{"formula": "amorphous GaZnO_x (Ga/Zn = 5/1)", "case": "O atom (bonded to 3 Ga; 2.78 Å from the defect) at interstitial H (charge -1; as a hydroxyl; nearest metals Ga at 2.4 Å, Ga at 2.5 Å, Ga at 2.5 Å, Ga at 2.7 Å and Ga at 2.9 Å)", "xc": "r²SCAN", "remark": "such values missed their lab check; a learned potential made the glass; metals trap two of the electrons; includes a lasting rearrangement of the glass", "¹⁷O NMR quadrupolar coupling parameter C_Q [MHz]": 5.69, "quadrupole asymmetry parameter η": 0.25}
{"formula": "amorphous InZnO_x (In/Zn = 1/5)", "case": "O atom (bonded to 4 Zn; 3.05 Å from the defect) at an O vacancy (charge +2; the missing O was bonded to 4 Zn; nearest metals Zn at 2.2 Å, Zn at 2.2 Å, Zn at 2.3 Å, Zn at 2.6 Å and In at 2.9 Å)", "xc": "HSE06 on r²SCAN geometries", "remark": "such values missed their lab check; a learned potential made the glass", "¹⁷O NMR quadrupolar coupling parameter C_Q [MHz]": 4.49}